Simulation summary

According to DFT-r2SCAN, VCr [Imma] has a transverse speed of sound in a polycrystal of 3.269 km/s and an elastic Debye temperature of 475.9 K.
Experimentally, NbO2 (tetragonal, I41/a) has a transverse speed of sound of 4.069 km/s (298 K, Hill average from single-crystal constants, ultrasonic pulse) and a Debye temperature of 594.8 K (296 K, from elastic constants, Hill average of measured single-crystal constants). At the DFT-PBEsol level, NbO₂ [I4₁/amd] shows a transverse speed of sound in a polycrystal of 4.158 km/s and an elastic Debye temperature of 608.7 K.
At the DFT-r2SCAN level, CdGa₂S₂Se₂ [P1] shows a transverse speed of sound in a polycrystal of 2.188 km/s and an elastic Debye temperature of 249.6 K.
According to DFT-HSE06, AlPO₂Se₂ [P1] has a transverse speed of sound in a polycrystal of 2.444 km/s and an elastic Debye temperature of 288.1 K.
According to DFT-PBEsol, CsCuSe [P6₃/mmc] has a transverse speed of sound in a polycrystal of 2.015 km/s and an elastic Debye temperature of 221.2 K.
According to PET-MAD-S 1.6 (machine-learned potential), Y2AsSb [P-6m2] has a transverse speed of sound in a polycrystal of 2.853 km/s and an elastic Debye temperature of 310.7 K.
At the PET-MAD-S 1.6 (machine-learned potential) level, CuAgAl₂Te₄ [Ama2] shows a transverse speed of sound in a polycrystal of 1.774 km/s and an elastic Debye temperature of 192.6 K.
At the DFT-PBEsol level, LuFe₂CoC [P4/mmm] (on the lattice of ScFe2CoC) shows a transverse speed of sound in a polycrystal of 3.573 km/s and an elastic Debye temperature of 537.6 K.
According to DFT-PBEsol, Sc₄CSeS₂ [P1̄] has a transverse speed of sound in a polycrystal of 4.311 km/s and an elastic Debye temperature of 557.2 K.
According to HSE12, NbMnPd₆ [P4/mmm] (at 10 GPa) has a transverse speed of sound in a polycrystal of 3.009 km/s and an elastic Debye temperature of 411.5 K.
At the DFT-r2SCAN level, Fe₅Pt₄Ni [P4/mmm] shows a transverse speed of sound in a polycrystal of 2.507 km/s and an elastic Debye temperature of 351.9 K.
According to SevenNet-0 (machine-learned potential), Li₂C₂N₂SeS [P1] (P1 order with 67% unlike pairs) has a transverse speed of sound in a polycrystal of 1.476 km/s and an elastic Debye temperature of 174.5 K.
At the PET-OMat-S (machine-learned potential) level, SrMgZnSi₂ [I4̄] shows a transverse speed of sound in a polycrystal of 3.151 km/s and an elastic Debye temperature of 375.9 K.
At the PET-MAD-S 1.6 (machine-learned potential) level, Ti₃W₂Rh [I4/mmm] (I4/mmm order with 67% unlike pairs) shows a transverse speed of sound in a polycrystal of 2.225 km/s and an elastic Debye temperature of 299.3 K.
According to DFT-PBEsol, Y₃NbO₇ [Cmcm] has a transverse speed of sound in a polycrystal of 3.967 km/s and an elastic Debye temperature of 560.8 K.
At the SevenNet-0+D3(BJ) (machine-learned potential) level, Cs₂Ca₂H₂Cl₃F [Cmcm] shows a transverse speed of sound in a polycrystal of 2.275 km/s and an elastic Debye temperature of 256.3 K.
According to PET-OMat-S (machine-learned potential), NaPrRuH₆ [P4₂/mmc] has a transverse speed of sound in a polycrystal of 2.401 km/s and an elastic Debye temperature of 361.4 K.
According to DFT-r2SCAN, RuCo₆Ni [P4/mmm] has a transverse speed of sound in a polycrystal of 3.000 km/s and an elastic Debye temperature of 445.4 K.
At the DFT-r2SCAN level, Pt₂Cu₂Mn [R3̄m] (remark: not the ground state) shows a transverse speed of sound in a polycrystal of 2.250 km/s and an elastic Debye temperature of 312.8 K.
According to PET-OMat-S (machine-learned potential), Cr₂MoVN₄ [P3m1] (P3m1 order with 4% unlike pairs) has a transverse speed of sound in a polycrystal of 5.423 km/s and an elastic Debye temperature of 862.6 K.
According to DFT-PBEsol, HfCr2AlC2 [P63/mmc] has a transverse speed of sound in a polycrystal of 3.824 km/s and an elastic Debye temperature of 556.8 K.
At the PET-OMAD-S (machine-learned potential) level, Cd2GeSe4 [Ama2] shows a transverse speed of sound in a polycrystal of 1.317 km/s and an elastic Debye temperature of 147.7 K.
According to DFT-PBEsol, CsAlS₂ [C2/c] has a transverse speed of sound in a polycrystal of 1.662 km/s and an elastic Debye temperature of 177.4 K.
At the DFT-r2SCAN level, UCoGa [P6̄2m] (remark: doubtful) shows a transverse speed of sound in a polycrystal of 2.074 km/s and an elastic Debye temperature of 270.6 K.
According to DFT-HSE06, CaZn₂O₃ [Immm] (on the lattice of SrZn2O3) has a transverse speed of sound in a polycrystal of 2.791 km/s and an elastic Debye temperature of 403.1 K.
According to DFT-r2SCAN, ZrCoNi₆ [P4/mmm] has a transverse speed of sound in a polycrystal of 2.982 km/s and an elastic Debye temperature of 436.9 K.
According to DFT-PBEsol, Hf₂TiGeO₈ [Cmmm] has a transverse speed of sound in a polycrystal of 3.848 km/s and an elastic Debye temperature of 572.4 K.
At the PET-OMAD-S (machine-learned potential) level, Rb₂ZnGeSe₄ [P4₂/mcm] shows a transverse speed of sound in a polycrystal of 1.544 km/s and an elastic Debye temperature of 173.1 K.
According to DFT-PBEsol, Li₂S [P6₃/mmc] has a transverse speed of sound in a polycrystal of 3.873 km/s and an elastic Debye temperature of 515.4 K.
According to DFT-r2SCAN, K₂PbHfSe₄ [P2/m] has a transverse speed of sound in a polycrystal of 2.079 km/s and an elastic Debye temperature of 223.8 K.
According to DFT-PBEsol, Mn₂Fe₃GaS₈ [R3̄m] has a transverse speed of sound in a polycrystal of 2.773 km/s and an elastic Debye temperature of 368.8 K.
According to DFT-HSE06, SrYFe₂O₅ [P4/mmm] has a transverse speed of sound in a polycrystal of 3.650 km/s and an elastic Debye temperature of 523.9 K.